Simulation summary

crystal, symmetry, system, theory, remark, result
Co(SO4)F, P-1, -, r2SCAN+U, without LO-TO splitting, maximum zone-center phonon frequency (no LO-TO splitting) 1156 cm-1
tetragonal SrSi2, -, -, r2SCAN with spin–orbit coupling, "The undoped crystal's own electrons and holes change the coefficient by 10 μV/K or more up to 10²¹ per cm³ at 300 K, up to 10²¹ at 600 K and up to 10²¹ at 900 K, and the second set's often at heavier doping and lower temperature too. Those values, of which some even have their sign reversed, hang on the overlap, and on giving electrons and holes the same relaxation time. r2SCAN can close a real gap. HSE06 gives these bands no gap", ni at 300 K 1.7e+21 cm⁻³; ni at 600 K 1.8e+21 cm⁻³; ni at 900 K 1.8e+21 cm⁻³
LaGa2Al2, I4/mmm, -, DFT (r2SCAN), -, ħω_p 5.3 eV; Fermi-surface rms of the electron group velocity 0.71 ×10⁶ m/s; DOS at EF summed over both spin channels 0.43 per eV per atom; electron–phonon mass-enhancement parameter λ 0.50; transport electron-phonon coupling constant 0.50; phonon energy at which the cumulative transport electron-phonon coupling reaches half its total 13 meV
ordered Sr0.5Ca0.5As, P-62m, hole transport, HSE06 with spin–orbit coupling, -, highest power factor normalised by the relaxation time at 300 K 3.5 ×10¹⁰ W/(m K² s); highest power factor normalised by the relaxation time at 600 K 12 ×10¹⁰ W/(m K² s); highest power factor normalised by the relaxation time at 900 K 23 ×10¹⁰ W/(m K² s)
BaLaGaS4, P21/m, electrons, r2SCAN with spin–orbit coupling, -, highest power factor normalised by the relaxation time at 300 K 3.5 ×10¹⁰ W/(m K² s); highest power factor normalised by the relaxation time at 600 K 9.5 ×10¹⁰ W/(m K² s); highest power factor normalised by the relaxation time at 900 K 16 ×10¹⁰ W/(m K² s)
ordered In0.125Ga0.875N, Cm, -, DFT (r2SCAN), -, 11 component of the elastic stiffness tensor in Voigt notation 370 GPa; 12 component of the elastic stiffness tensor in Voigt notation 97.3 GPa; 13 component of the elastic stiffness tensor in Voigt notation 98.0 GPa; 22 component of the elastic stiffness tensor in Voigt notation 333 GPa; 23 component of the elastic stiffness tensor in Voigt notation 129 GPa; 33 component of the elastic stiffness tensor in Voigt notation 336 GPa
InCrF4, C2/m, at 300 kelvin, r2SCAN+U+rVV10, -, lattice heat conductivity 1.9 W/(m·K); κL (isotopically pure) 2.0 W/(m·K); phonon thermal conductivity κph in grains of size 100 nm 1.8 W/(m·K); thermal diffusivity α (lattice only) 0.89 mm²/s; isochoric volumetric heat capacity 2.18 MJ/(m³ K); heat-capacity-weighted phonon–phonon linewidth in per cent of frequency 5.9
SrWF5, C2/c, -, r2SCAN+U, -, average self-force constant of Sr 133 N/m; average self-force constant of W 451 N/m; average self-force constant of F 111 N/m
Na8SnSi6O18, R-3m, hole transport, r2SCAN with spin–orbit coupling, "The holes are so heavy that they may hop rather than move in bands, which the calculation assumes", thermopower at 900 K for a doping level of 1e+18 cm⁻³ 887 uV/K; thermopower at 900 K for a doping level of 1e+19 cm⁻³ 689 uV/K; thermopower at 900 K for a doping level of 1e+20 cm⁻³ 490 uV/K; thermopower at 900 K for a doping level of 1e+21 cm⁻³ 291 uV/K
CsSmCdTe3, Cmcm, -, r2SCAN+rVV10, -, nearest-neighbour Cd–Te distance 2.80 Å; nearest-neighbour Sm–Te distance 3.16 Å; nearest-neighbour Cs–Te distance 3.81 Å
enargite (Cu3AsS4), -, hole transport, r2SCAN with spin–orbit coupling, "The undoped crystal's own electrons and holes change the coefficient by 10 μV/K or more up to 10¹⁸ per cm³ at 300 K, up to 10²⁰ at 600 K and up to 10²⁰ at 900 K, and the second set's often at heavier doping and lower temperature too. Those values, of which some even have their sign reversed, hang on the gap, and on giving electrons and holes the same relaxation time. r2SCAN usually makes a gap too narrow. HSE06 gives these bands a gap of 0.94 eV", highest power factor normalised by the relaxation time at 300 K 9.6 ×10¹⁰ W/(m K² s); highest power factor normalised by the relaxation time at 600 K 27 ×10¹⁰ W/(m K² s); highest power factor normalised by the relaxation time at 900 K 42 ×10¹⁰ W/(m K² s)
K2S3, Cmc21, hole transport, HSE06 with spin–orbit coupling, -, thermopower at 600 K for a doping level of 1e+18 cm⁻³ 754 uV/K; thermopower at 600 K for a doping level of 1e+19 cm⁻³ 555 uV/K; thermopower at 600 K for a doping level of 1e+20 cm⁻³ 357 uV/K; thermopower at 600 K for a doping level of 1e+21 cm⁻³ 159 uV/K
Al8C3N4, R-3m, -, DFT (r2SCAN), -, vibrational Helmholtz free energy at 50 K 92 meV/atom; vibrational Helmholtz free energy at 100 K 91 meV/atom; vibrational Helmholtz free energy at 200 K 87 meV/atom; vibrational Helmholtz free energy at 298 K 78 meV/atom; vibrational Helmholtz free energy at 600 K 20 meV/atom; vibrational Helmholtz free energy at 1000 K -110 meV/atom
LuFe4Al8, I4/mmm, -, DFT (PBEsol), -, current-weighted average electron MFP ⟨ℓ⟩ at 300 K 10 nm; spin polarisation of the current towards the majority spin 40 %
PtGeS, Pca21, -, DFT (r2SCAN), -, static k value 20.7
Rb2LiVO4, Cmc21, -, DFT (r2SCAN), -, vibrational Helmholtz free energy at 50 K 60 meV/atom; vibrational Helmholtz free energy at 100 K 57 meV/atom; vibrational Helmholtz free energy at 200 K 41 meV/atom; vibrational Helmholtz free energy at 298 K 17 meV/atom; vibrational Helmholtz free energy at 600 K -93 meV/atom; vibrational Helmholtz free energy at 1000 K -293 meV/atom